Calculated properties

crystal & space group & system & expt. & method & remark & result \\
\hline
anti-NiAs-type NbN & - & - & a = 2.97, c = 5.55 Å (δ'); NbN (δ, cubic, B1 (rock-salt), Fm-3m): density = 8.47 g/cm³ (calculated from X-ray lattice constants) & GGA-PBE & - & lattice constant a 2.982 Å; lattice constant c 5.564 Å; density 8.286 g/cm³; mean distance to the nearest neighbour 2.213 Å; shortest distance between two atoms 2.213 Å \\
NiRu(110) surface & No. 123 & film 7.3 angstroms in thickness & - & SevenNet-l3i5 (machine-learned potential) & - & surface energy 2.29 J/m2 \\
HfTiO4 & P21 & (100) surface, 9.7 Å film & HfTiO4 (orthorhombic, Pbcn): optical gap = 3.42 eV (film, annealed, indirect allowed transition, XPS Hf:Ti 0.38:0.62, optical absorption) & AM05 & - & calculated band gap 2.35 eV \\
SnZnCu$_2$S$_4$ & No. 82 & Ga on the Sn site (GaSn), 1-in-4 replacement & - & GGA-PBEsol & doubtful & mean distance from the doped site to its 4 nearest neighbours 2.302 Å \\
ordered HfSn$_{0.5}$Ge$_{0.5}$O$_4$ & No. 71 & - & - & MACE-MPA-0 (machine-learned potential) & - & shear modulus (Hill average) 93.56 GPa; Young's modulus (Hill average) 240.1 GPa; highest zone-centre vibration of the computed cell 751.1 cm⁻¹; energy of mixing from HfGeO4 and HfSnO4 in the Cmmm structure 7.021 meV/atom; Poisson's ratio (Hill average) 0.283; longitudinal speed of sound in a polycrystal 6.283 km/s \\
TiSe$_2$ & - & freestanding sheet & - & GGA-PBE & doubtful & work function 5.34 eV \\
ordered In$_{0.25}$Al$_{0.75}$As$_{0.25}$P$_{0.25}$Sb$_{0.5}$ & No. 25 & - & - & PET-MAD-S 1.6 (machine-learned potential) & - & longitudinal speed of sound in a polycrystal 4.810 km/s; transverse speed of sound in a polycrystal 2.677 km/s; elastic Debye temperature 297.1 K \\
ordered Mg$_{0.2}$Zn$_{0.4}$Cd$_{0.4}$O & No. 8 & - & - & r²SCAN & doubtful: it includes the strain energy of another functional's geometry & energy of formation -1.70 eV/atom \\
Al$_2$MgS$_4$ & No. 166 & freestanding sheet, layer count 2 & - & PBE+D3(BJ) & - & ionization energy 5.32 eV \\
ordered Sn$_{0.25}$Ge$_{0.5}$Si$_{0.25}$ & No. 8 & - & - & GGA-PBE & - & mean distance from Ge to its 4 nearest neighbours 2.537 Å; mean distance from Sn to its 4 nearest neighbours 2.649 Å \\
W$_3$NbS$_8$ & No. 25 & neutral vacant W site (VW) (site 3 of 3), simulation box of 24 atoms & - & GFN1-xTB (tight binding) & doubtful: this method may have relaxed the cell to another structure than the given one & density of states within about 0.4 eV of the Fermi level 0.526 states/eV per atom \\
CoCl2 & - & neutral Cl vacancy in a sheet, 36-atom cell & - & PW91 & - & net spin moment of the cell 35 μB; largest spin moment on one atom 2.508 μB \\